Simulation summary

Crystal & Case & Method & Remark & Result \\
\hline
NH3/Si(100)-(2×1)-F (one F bonded to each dimer atom) & molecularly adsorbed at 0.85 per nm² & r²SCAN+rVV10 & - & q_ads (Bader, net) 0.07 e; VL shift upon adsorption -0.63 eV \\
CNC(CH2)NC(ads) on Ni(111) & - & rev-vdW-DF2 & - & total net Bader charge summed over the adsorbate atoms -0.73 e; ΔΦ (after minus before adsorption) at one adsorbate per 0.85 nm² -0.38 eV; maximum harmonic vibrational wavenumber of the adsorbate 3201 cm-1 \\
SiF2CH3 on tetragonal MoSi2(112) with Si termination & - & rev-vdW-DF2 & - & total net Bader charge summed over the adsorbate atoms -0.06 e; ΔΦ (after minus before adsorption) at one adsorbate per 1.24 nm² 0.15 eV; maximum harmonic vibrational wavenumber of the adsorbate 3029 cm-1 \\
Hf(NEtMe)4 adsorbed on Ge(100)-(2×1), with one H on each dimer atom & molecularly adsorbed at 0.39 per nm² & r²SCAN+rVV10 & - & q_ads (Bader, net) -0.02 e; VL shift upon adsorption -0.14 eV \\
SiH2 adsorbed on Ir(111), with a quarter layer of O in fcc hollows (2×2) & coverage 0.98 per nm², intact & r²SCAN+rVV10 & at best metastable, as a reacted form is lower in r2SCAN+rVV10; a bond of the surface opens & q_ads (Bader, net) 1.37 e; adsorbate-induced work-function shift, Δφ -0.09 eV \\
PF2O(ads) on Rh(211) & - & rev-vdW-DF2 & - & total net Bader charge summed over the adsorbate atoms -0.42 e; ΔΦ (after minus before adsorption) at one adsorbate per 1.07 nm² 0.29 eV; maximum harmonic vibrational wavenumber of the adsorbate 812 cm-1 \\
TiN(111) with 1 ML NH on the next N sites and adsorbed SiH2Cl2 & molecularly adsorbed at 1.08 per nm² & r²SCAN+rVV10 & an idealized termination & q_ads (Bader, net) 0.00 e; adsorbate-induced work-function shift, Δφ -0.04 eV \\
H2S adsorbed on bare β-Mo2N(001) & coverage 0.69 per nm², intact & r²SCAN+rVV10 & the surface is metastable, as it has a lower form; at best metastable, as a reacted form is lower in r2SCAN+rVV10; a bond of the surface opens & q_ads (Bader, net) -0.03 e; adsorbate-induced work-function shift, Δφ -0.33 eV \\
AlH2(N(CH3)3) adsorbate on Ru(0001) & - & rev-vdW-DF2 & - & total net Bader charge summed over the adsorbate atoms 1.07 e; ΔΦ (after minus before adsorption) at one adsorbate per 1.02 nm² -2.29 eV; maximum harmonic vibrational wavenumber of the adsorbate 3044 cm-1 \\
Ti(OiPr)4 adsorbed on a free monolayer of MoS2, with one top S in 16 missing & coverage 0.72 per nm², intact & r²SCAN+rVV10 & - & q_ads (Bader, net) -0.02 e; VL shift upon adsorption -0.64 eV \\
AlH adsorbed on the Al/Ni-terminated NiAl(110) surface & - & rev-vdW-DF2 & - & total net Bader charge summed over the adsorbate atoms 0.78 e; ΔΦ (after minus before adsorption) at one adsorbate per 0.94 nm² -0.02 eV; maximum harmonic vibrational wavenumber of the adsorbate 1868 cm-1 \\
W(CO)6 on clean W(110) & molecularly adsorbed at 0.88 per nm² & r²SCAN+rVV10 & partly dissociated, with a bond stretched by over 18%; at best metastable, as a reacted form is lower in r2SCAN+rVV10 & q_ads (Bader, net) -3.45 e; adsorbate-induced work-function shift, Δφ 0.12 eV \\
VO(OiPr)3 adsorbed on hydroxylated α-Al2O3(0001), with 15.3 bridging OH per nm² & coverage 0.73 per nm², intact & r²SCAN+rVV10 & - & q_ads (Bader, net) 0.00 e; VL shift upon adsorption -0.03 eV \\
AlH(CH3)2 on Al-terminated θ-CuAl2(001) with 6.8 preadsorbed CH3 per nm² & 1.46 nm² of surface per periodic cell & rev-vdW-DF2 & the surface itself rearranges; the layer rearranges into a higher form than its reference, and a lower one may exist & total net Bader charge summed over the adsorbate atoms -0.37 e; ΔWF on adsorption -0.19 eV; maximum harmonic vibrational wavenumber of the adsorbate 3032 cm-1 \\
CH2OH(ads) on Mo(110) & - & rev-vdW-DF2 & - & total net Bader charge summed over the adsorbate atoms -0.51 e; ΔΦ (after minus before adsorption) at one adsorbate per 1.12 nm² -0.46 eV; maximum harmonic vibrational wavenumber of the adsorbate 3542 cm-1 \\
Ti(CH3)2Cp adsorbed on Al-terminated Al3Ti(110) & - & rev-vdW-DF2 & - & total net Bader charge summed over the adsorbate atoms -0.82 e; ΔΦ (after minus before adsorption) at one adsorbate per 1.4 nm² -0.61 eV; maximum harmonic vibrational wavenumber of the adsorbate 3144 cm-1 \\
NbCl5 on clean Cu(111) & molecularly adsorbed at 1.14 per nm² & r²SCAN+rVV10 & - & q_ads (Bader, net) -0.92 e; adsorbate-induced work-function shift, Δφ 0.46 eV; absolute value of the Hirshfeld magnetic moment on the adsorbate 1.23 μ_B \\
AlMe2Cl adsorbed on fluorinated wurtzite ZnO(0001), with 5.6 bridging F per nm² & molecularly adsorbed at 0.92 per nm² & r²SCAN+rVV10 & the slab has an unscreened polarization field; at best metastable, as a reacted form is lower in r2SCAN+rVV10; a bond of the surface opens & q_ads (Bader, net) 0.17 e; VL shift upon adsorption -0.02 eV \\
atomic O adsorbed on bare TaC(100) & coverage 0.78 per nm² & r²SCAN+rVV10 & a bond of the surface opens & q_ads (Bader, net) -0.99 e; adsorbate-induced work-function shift, Δφ 0.62 eV; absolute value of the Hirshfeld magnetic moment on the adsorbate 0.00 μ_B \\
CH2OH adsorbed on the Si-terminated CoSi2(111) surface & - & rev-vdW-DF2 & - & total net Bader charge summed over the adsorbate atoms -0.52 e; ΔΦ (after minus before adsorption) at one adsorbate per 1.12 nm² 0.03 eV; maximum harmonic vibrational wavenumber of the adsorbate 3550 cm-1 \\
CHCHCH adsorbed on the Hf/N-terminated HfN(100) surface & - & rev-vdW-DF2 & the program warned about an electronic state & total net Bader charge summed over the adsorbate atoms -1.55 e; ΔΦ (after minus before adsorption) at one adsorbate per 1.03 nm² 0.46 eV; maximum harmonic vibrational wavenumber of the adsorbate 2924 cm-1 \\
(1,5-cyclooctadiene)(ethylcyclopentadienyl)iridium adsorbed on α-cristobalite SiO2(101) with 4.9 single silanols per nm² & molecularly adsorbed at 0.61 per nm² & r²SCAN+rVV10 & - & q_ads (Bader, net) 0.08 e; VL shift upon adsorption -0.55 eV \\
sulfur adatom on amorphous HfO2 with a surface OH density of 6.7 per nm² & 0.84 adsorbates per nm² & r²SCAN+rVV10 & one small patch, and a learned potential made the glass; a bond of the surface opens & q_ads (Bader, net) -0.23 e; VL shift upon adsorption 0.06 eV; absolute value of the Hirshfeld magnetic moment on the adsorbate 0.00 μ_B \\
SiClF adsorbed on Si-terminated C54-TiSi2(111) precovered with 17.6 Si per nm² & 1.36 nm² cell & rev-vdW-DF2 & the surface itself rearranges; the layer rearranges into a lower form than its reference; the layer has a lower arrangement that the search missed; the search may have missed a lower arrangement of the layer & total net Bader charge summed over the adsorbate atoms -0.14 e; ΔWF on adsorption 0.35 eV; maximum harmonic vibrational wavenumber of the adsorbate 816 cm-1 \\